Computed values

Formula; Symmetry; System; Method; Result
La₂Co₃PtAs₄ (lanthanum cobalt platinum arsenide); P4̄m2, #115; La_Co (q = 0) (4-fold site), periodic cell with 30 atoms; PBEsol+DMFT; "maximum long-time d-shell magnetic moment in the paramagnetic phase 0.671 μ_B; largest instantaneous d-shell moment m_inst 1.501 μ_B"
Cd₂HgZnS₄ (cadmium mercury zinc sulfide); I4̄2m, #121; -; MACE-MPA-0 (machine-learned potential); incompressibility 54 GPa